DFT results

| formula | space group | method | result |
|---|---|---|---|
| C₁₆H₂₄Br₂N₄O₂S₂ | P-1, triclinic | HSE06 | theoretical least direct gap 4.27 eV; theoretical band gap with spin-orbit coupling 4.26 eV |
| BaNi4In6 | I-42m | r²SCAN | interband ε2 (0.5 eV) 22; interband ε2 (0.75 eV) 25; interband ε2 (1 eV) 36; interband ε2 (1.25 eV) 39; interband ε2 (1.5 eV) 34; interband ε2 (2 eV) 27 |